Computed values

[vdW-DF2] Li3Sr3P2Sb (P-62m): electron effective mass m* = 0.30 m₀
[BLYP] SrCu2Te2 (No. 139), uniaxially strained by +1.2% along [100]: min. optical phonon freq. at Γ (imag. as negative) = -26.57 cm^-1
[LDA] Hf2GaSb3 (No. 115): DOS near EF (about ±0.2 eV) = 0.356 states/eV per atom
[PBEsol] CdZnSnSe4 (I-4): elastic stiffness constant C13 = 26.72 GPa, elastic stiffness constant C33 = 48.96 GPa, elastic stiffness constant C44 = 25.91 GPa, Hill-averaged Poisson ratio = 0.270, polycrystalline longitudinal sound velocity = 3.250 km s⁻¹, transverse elastic wave velocity in the polycrystal = 1.824 km s⁻¹